formula & space group & method & result \\
\hline
Lu5Ni19B6 & P6/mmm & r2SCAN & resistivity times mean free path along worst axis 20.0 ×10⁻¹⁶ Ω m² \\
hexagonal Ca$_{2}$PdAuP$_{2}$ (calcium palladium gold phosphide) & P-6m2, hexagonal & r2SCAN & elastic constant (C11) 179 GPa; elastic constant (C12) 102 GPa; elastic constant (C13) 34.6 GPa; elastic constant (C33) 103 GPa; elastic constant (C44) 30.7 GPa \\
triclinic C$_{12}$H$_{12}$N$_{2}$O$_{6}$ & P-1, triclinic & r2SCAN+rVV10 & electron effective mass 4.00 electron masses \\
monoclinic Ti-Au-Zn compound Ti$_{2}$Au$_{8}$Zn & C2/m, monoclinic & r2SCAN & absorption of a small sphere in water (400 to 700 nm) 12 μm²/μm³; absorption of a small sphere in water (700 to 1350 nm) 5.0 μm²/μm³ \\
ErOs2 & P63/mmc & r2SCAN & mean Bader basin volume (Er) 14.0 Å³; mean Bader basin volume (Os) 19.3 Å³ \\
orthorhombic Ti$_{3}$FeC (titanium iron carbide) & Cmcm, orthorhombic & r2SCAN & volume 13.4 Å³ per atom \\
tetragonal Ru-Ti-Ga compound Ru$_{2}$TiGa & P4/mmm, tetragonal & r2SCAN & volume 13.8 Å³ per atom \\
monoclinic CaLa$_{5}$Sb$_{6}$ (calcium lanthanum antimonide) & C2/m, monoclinic & r2SCAN+rVV10 & states at Fermi level with spin-orbit coupling 0.37 per eV per atom \\
orthorhombic BaSi$_{6}$N$_{8}$ & Imm2, orthorhombic & r2SCAN & hole mass (along a) 1.1 m_e; hole mass (along b) 1.7 m_e; hole mass (along c) 5.7 m_e \\
ZrMnNiSi2 & I-4m2 & r2SCAN & field gradient Vzz (Si) -1.36 ×10²¹ V/m²; field gradient's asymmetry (Si) 0.42 \\
orthorhombic La-Pt-Sn compound La$_{3}$Pt$_{2}$Sn$_{3}$ & Cmcm, orthorhombic & r2SCAN & states at the Fermi level per eV per atom of its element (La 5d) 0.39; states at the Fermi level per eV per atom of its element (La 4f) 0.058; states at the Fermi level per eV per atom of its element (Pt 5d) 0.16; states at the Fermi level per eV per atom of its element (Sn 5s) 0.018; states at the Fermi level per eV per atom of its element (Sn 5p) 0.25 \\
triclinic Mn-Cu-Zn compound MnCu$_{8}$Zn$_{2}$ & P-1, triclinic & r2SCAN & states at the Fermi level per eV per atom of its element (Mn 3d) 0.40; states at the Fermi level per eV per atom of its element (Cu 3d) 0.076; states at the Fermi level per eV per atom of its element (Zn 3d) 0.008 \\
C5H16Cl2O9P2Zn & P-1 & r2SCAN+rVV10 & shear modulus 7.7 GPa; Young's modulus 19.9 GPa; Poisson ratio 0.29; density 2.02 g/cm³; hydrostatic bulk modulus 13.6 GPa; universal anisotropy index 2.7 \\
orthorhombic Y-Pd-Pt compound Y$_{2}$PdPt$_{5}$ & Pbam, orthorhombic & r2SCAN & electrons per atom (filled shells, Y 4d) 2.1; band centre from the Fermi level (filled shells, Y 4d) -3.25 eV; electrons per atom (filled shells, Pd 4d) 9.3; band centre from the Fermi level (filled shells, Pd 4d) -2.73 eV; electrons per atom (filled shells, Pt 5d) 9.0; band centre from the Fermi level (filled shells, Pt 5d) -2.95 eV \\
tetragonal Mg-Ni-Rh-In compound MgNiRh$_{4}$In$_{2}$ & P4/mmm, tetragonal & r2SCAN & mean Bader basin volume (Mg) 5.2 Å³; mean Bader basin volume (Ni) 11.5 Å³; mean Bader basin volume (Rh) 18.6 Å³; mean Bader basin volume (In) 14.7 Å³ \\
monoclinic InSbF$_{6}$ & C2/m, monoclinic & r2SCAN & electron effective mass 0.61 electron masses \\
monoclinic GeAsTe$_{3}$ & P2$_{1}$/m, monoclinic & r2SCAN+rVV10 & mean Bader basin volume (Ge) 18.4 Å³; mean Bader basin volume (As) 20.1 Å³; mean Bader basin volume (Te) 34.9 Å³ \\
tetragonal Am$_{2}$ReO$_{5}$ (americium rhenium oxide) & I4/m, tetragonal & r2SCAN & formation energy -2.74 eV per atom \\
rhombohedral Ba-Sr-Ca compound Ba$_{4}$SrCa$_{8}$ & R-3m, rhombohedral & r2SCAN & elastic constant (C11) 26.9 GPa; elastic constant (C12) 7.8 GPa; elastic constant (C13) 4.7 GPa; elastic constant (C33) 31.8 GPa; elastic constant (C44) 6.8 GPa; elastic constant (C14) 5.0 GPa \\
hexagonal Ag-Au-Bi compound AgAu$_{4}$Bi & P6/mmm, hexagonal & r2SCAN & volume 19.8 Å³ per atom \\
monoclinic Y$_{4}$CuO$_{7}$ (yttrium copper oxide) & C2/m, monoclinic & r2SCAN & electrons per atom (filled shells, Y 4d) 1.2; band centre from the valence band top (filled shells, Y 4d) -3.30 eV; electrons per atom (filled shells, Cu 3d) 9.2; band centre from the valence band top (filled shells, Cu 3d) -2.89 eV; electrons per atom (filled shells, O 2p) 5.0; band centre from the valence band top (filled shells, O 2p) -2.77 eV \\
Mg8CoAg2 & Immm & r2SCAN & largest spin moment within a sphere 1.77 μB \\
orthorhombic Ba-Pt-Au-Al compound Ba$_{2}$PtAuAl$_{4}$ & Amm2, orthorhombic & r2SCAN & reflectance (450 nm) 40 %; reflectance (550 nm) 45 %; reflectance (633 nm) 51 %; reflectance (650 nm) 52 % \\
BaMg2Sb2 & I4/mmm & r2SCAN+rVV10 shifted to the HSE06 gap & refractive index at long wavelengths 3.22; electronic permittivity 10.4; refractive index at 589 nm 4.10; birefringence at long wavelengths 0.289; birefringence at 589 nm 1.353; onset of direct absorption at 1 per μm 1.55 eV \\